1. quadruple perovskite NdCu3Fe4O12, gap: HSE06, wavelength: 589, thickness: 50: r2SCAN+U with independent particles and HSE06's gap spread of the absorption onset energy E_onset between polarisations 0.00 eV, abs. coeff. (589 nm) 2.95 per μm, maximum theoretical power conversion efficiency (PCE) of a solar absorber layer 50 nm thick 18.2 %, independent-particle electronic dielectric constant 8.06
2. wolframite-type nickel(II) molybdate: r2SCAN+U with independent particles and r2SCAN+U's gap spread of the absorption onset energy E_onset between polarisations 0.14 eV, independent-particle electronic dielectric constant 6.77, abs. coeff. (589 nm) 0.00 per μm, maximum theoretical power conversion efficiency (PCE) of a solar absorber layer 30 nm thick 5.0 %
3. HfH2Te (No. 160), gap: HSE06, wavelength: 1550, thickness: 500: r2SCAN+rVV10 with independent particles and HSE06's gap spread of the absorption onset energy E_onset between polarisations 0.14 eV, abs. coeff. (1550 nm) 0.00 per μm, maximum theoretical power conversion efficiency (PCE) of a solar absorber layer 500 nm thick 15.9 %, independent-particle electronic dielectric constant 15.96
4. V3O7 (trivanadium heptaoxide) (No. 15): r2SCAN+U with independent particles and r2SCAN+U's gap spread of the absorption onset energy E_onset between polarisations 1.04 eV, independent-particle electronic dielectric constant 6.09, abs. coeff. (589 nm) 0.61 per μm
5. BiCd2O2(AsO4) (No. 36), gap: own, wavelength: 589, thickness: 500: r2SCAN with independent particles and r2SCAN's gap spread of the absorption onset energy E_onset between polarisations 0.66 eV, abs. coeff. (589 nm) 0.00 per μm, maximum theoretical power conversion efficiency (PCE) of a solar absorber layer 500 nm thick 3.9 %, independent-particle electronic dielectric constant 4.38, Abbe value 16.8
6. CuPt-ordered InGaP2 (R3m), gap: HSE06, wavelength: 589, thickness: 500: r2SCAN with independent particles and HSE06's gap spread of the absorption onset energy E_onset between polarisations 0.18 eV, abs. coeff. (589 nm) 1.75 per μm, maximum theoretical power conversion efficiency (PCE) of a solar absorber layer 500 nm thick 22.6 %, independent-particle electronic dielectric constant 8.88
7. Cu5V2O10 (No. 14), gap: HSE06, wavelength: 589, thickness: 30: r2SCAN+U with independent particles and HSE06's gap spread of the absorption onset energy E_onset between polarisations 0.20 eV, abs. coeff. (589 nm) 0.00 per μm, maximum theoretical power conversion efficiency (PCE) of a solar absorber layer 30 nm thick 1.42 %, independent-particle electronic dielectric constant 4.98, Abbe value 12.1
8. Na2Zn2Se3 (No. 15): r2SCAN with independent particles and HSE06's gap spread of the absorption onset energy E_onset between polarisations 0.27 eV, independent-particle electronic dielectric constant 5.12
9. perovskite cadmium metatitanate (No. 62), gap: HSE06, wavelength: 589, thickness: 500: r2SCAN with independent particles and HSE06's gap spread of the absorption onset energy E_onset between polarisations 0.07 eV, abs. coeff. (589 nm) 0.00 per μm, maximum theoretical power conversion efficiency (PCE) of a solar absorber layer 500 nm thick 0.1 %, independent-particle electronic dielectric constant 5.57, Abbe value 17.4
10. Cu2ZnGeTe2S2 (No. 5): r2SCAN with independent particles and HSE06's gap spread of the absorption onset energy E_onset between polarisations 0.11 eV, independent-particle electronic dielectric constant 9.89, maximum theoretical power conversion efficiency (PCE) of a solar absorber layer 500 nm thick 30.7 %, abs. coeff. (589 nm) 18.70 per μm
11. Fe9O10 (No. 2), gap: own, wavelength: 700, thickness: 200: r2SCAN+U with independent particles and r2SCAN+U's gap spread of the absorption onset energy E_onset between polarisations 1.16 eV, abs. coeff. (700 nm) 11.34 per μm, maximum theoretical power conversion efficiency (PCE) of a solar absorber layer 200 nm thick 22.8 %, independent-particle electronic dielectric constant 5.75
12. CsTeSe3 (No. 14): r2SCAN+rVV10 with independent particles and HSE06's gap spread of the absorption onset energy E_onset between polarisations 0.30 eV, independent-particle electronic dielectric constant 8.75, maximum theoretical power conversion efficiency (PCE) of a solar absorber layer 500 nm thick 21.2 %, abs. coeff. (589 nm) 12.82 per μm
13. Sr3Mo2O7 (No. 15): r2SCAN+U with independent particles and r2SCAN+U's gap spread of the absorption onset energy E_onset between polarisations 0.12 eV, independent-particle electronic dielectric constant 5.64, abs. coeff. (589 nm) 0.36 per μm
14. ScAl2CON (No. 166): r2SCAN with independent particles and HSE06's gap spread of the absorption onset energy E_onset between polarisations 0.04 eV, independent-particle electronic dielectric constant 6.00, maximum theoretical power conversion efficiency (PCE) of a solar absorber layer 500 nm thick 2.9 %, abs. coeff. (589 nm) 0.01 per μm
15. Cu2Al2Te3Se (C2): r2SCAN+rVV10 with independent particles and HSE06's gap spread of the absorption onset energy E_onset between polarisations 0.13 eV, independent-particle electronic dielectric constant 7.68, maximum theoretical power conversion efficiency (PCE) of a solar absorber layer 500 nm thick 17.0 %, abs. coeff. (589 nm) 0.35 per μm
16. MgHgTe2 (R3m): r2SCAN+rVV10 with independent particles and HSE06's gap spread of the absorption onset energy E_onset between polarisations 0.20 eV, independent-particle electronic dielectric constant 7.94, abs. coeff. (589 nm) 11.37 per μm
17. Ruddlesden–Popper Ba3Sn2O7, gap: own, wavelength: 589, thickness: 500: r2SCAN with independent particles and r2SCANh's gap spread of the absorption onset energy E_onset between polarisations 0.01 eV, abs. coeff. (589 nm) 0.00 per μm, maximum theoretical power conversion efficiency (PCE) of a solar absorber layer 500 nm thick 0.1 %, independent-particle electronic dielectric constant 3.88, Abbe value 32.2
18. alpha-BaZn2As2 (No. 62): r2SCAN with independent particles and HSE06's gap spread of the absorption onset energy E_onset between polarisations 0.14 eV, independent-particle electronic dielectric constant 11.95, maximum theoretical power conversion efficiency (PCE) of a solar absorber layer 500 nm thick 13.0 %, abs. coeff. (589 nm) 13.20 per μm
19. ordered MoTe1.5Se0.5 (No. 156): r2SCAN with independent particles and HSE06's gap spread of the absorption onset energy E_onset between polarisations 0.15 eV, independent-particle electronic dielectric constant 15.23, maximum theoretical power conversion efficiency (PCE) of a solar absorber layer 500 nm thick 20.7 %, abs. coeff. (589 nm) 29.80 per μm
20. ScVO3 (No. 73): r2SCAN+U with independent particles and r2SCAN+U's gap spread of the absorption onset energy E_onset between polarisations 0.19 eV, independent-particle electronic dielectric constant 5.06, abs. coeff. (589 nm) 3.19 per μm, maximum theoretical power conversion efficiency (PCE) of a solar absorber layer 30 nm thick 3.24 %
21. AgIn2AsTe2 (No. 9): r2SCAN with independent particles and HSE06's gap spread of the absorption onset energy E_onset between polarisations 0.16 eV, independent-particle electronic dielectric constant 10.18, maximum theoretical power conversion efficiency (PCE) of a solar absorber layer 500 nm thick 23.1 %, abs. coeff. (589 nm) 15.90 per μm
22. Ag2HgSiSe2S2 (No. 31): r2SCAN+rVV10 with independent particles and HSE06's gap spread of the absorption onset energy E_onset between polarisations 0.38 eV, independent-particle electronic dielectric constant 7.05, maximum theoretical power conversion efficiency (PCE) of a solar absorber layer 500 nm thick 21.9 %, abs. coeff. (589 nm) 4.62 per μm
23. Sb2Se3 (Pnma): r2SCAN with independent particles and HSE06's gap spread of the absorption onset energy E_onset between polarisations 0.18 eV, independent-particle electronic dielectric constant 17.45, maximum theoretical power conversion efficiency (PCE) of a solar absorber layer 500 nm thick 31.7 %, abs. coeff. (589 nm) 33.26 per μm [observed: electronic permittivity 15.1 (Sb2S3 type, single crystal, along c, 90 K, infrared reflectivity)]
24. YBiCr2O8 (No. 22), gap: HSE06, wavelength: 193, thickness: 500: r2SCAN+U with independent particles and HSE06's gap spread of the absorption onset energy E_onset between polarisations 0.04 eV, abs. coeff. (193 nm) 67.56 per μm, maximum theoretical power conversion efficiency (PCE) of a solar absorber layer 500 nm thick 27.7 %, independent-particle electronic dielectric constant 6.12